DFT results

a-GeTeS (atomic ratio Ge:Te:S = 15:50:35)
functional: r2SCAN+rVV10
remark: a learned potential made the glass; the alloy has partly unmixed; this method failed its lab check; its conductivities tend to be low
κ_AF at 300 K: 0.143 W/mK
coefficient of thermal diffusivity at 300 K: 0.118 mm²/s

a-InGeTe (atomic ratio In:Ge:Te = 12:38:50)
functional: r2SCAN+rVV10
remark: a learned potential made the glass; this method failed its lab check; its conductivities tend to be low
κ_AF at 300 K: 0.164 W/mK
coefficient of thermal diffusivity at 300 K: 0.126 mm²/s